First-principles data

| Formula | Symmetry | System | Theory | Result |
|---|---|---|---|---|
| monoclinic HfO2 | P21/c | In on Hf's site next to Ta on Hf's site, charge +1, spin 1/2, about C1 symmetry, nucleus: O with 2 Hf at 2.14 to 2.23 Å and 1 In at 2.20 Å, with the most spin | HSE06 | isotropic ¹⁷O hyperfine coupling a -46.9 MHz; axial ¹⁷O hyperfine coupling b (A∥ = a + 2b) -124 MHz; quadrupole coupling eQVzz/h of ¹⁷O -14.1 MHz; field-gradient asymmetry η 0.17; net spin on the atom (in its Voronoi cell) 0.839 electrons; net s spin on the atom (in its PAW sphere) 0.012 electrons |
| m-zirconium oxide | - | complex of gallium substituting for zirconium and niobium substituting for zirconium, charge -1, spin 1/2, about C1 symmetry, nucleus: O with 1 Nb at 1.99 Å, 1 Zr at 2.03 Å and 1 Ga at 2.09 Å, 1.99 Å from the atom with the most spin | PBEsol on HSE06 geometries | isotropic ¹⁷O hyperfine coupling a 4.09 MHz; axial ¹⁷O hyperfine coupling b (A∥ = a + 2b) -2.24 MHz; quadrupole coupling eQVzz/h of ¹⁷O 0.95 MHz; net spin on the atom (in its Voronoi cell) 0.023 electrons |